Calculated properties

At the HSE06 ΔSCF on r²SCAN+rVV10 geometries level, a surface Ga atom (bonded to H and 3 O; 1.0 Å below the adsorbate-free surface's top heavy atom) beside reacted B2H6 (split into B2H5 (on O) and H (on Ga)) on am-InGaZnO₄ with a surface OH concentration of 6.9 per nm² (adsorbed at a surface density of 0.86 × 10¹⁴ per cm²) (remark: its lab check passed, but had no case like this; one small patch, and a learned potential made the glass; the surface is metastable, as it has a lower form; its calibration, in a metal, may not carry over; other products may be lower) shows a core-level Ga 2p3/2 binding energy (from the vacuum level of the adsorbate-free surface, calibrated to one measured line) of 1122.07 eV.